Q: What does DFT-r2SCAN give for BS$_{5}$Sc$_{6}$ [C2/m, No. 12]?
A: The volume-normalised absorption cross-section of a small spherical particle in water over 400–700 nm is 21 μm²/μm³ and the volume-normalised absorption cross-section of a small spherical particle in water over 700–1350 nm is 18 μm²/μm³.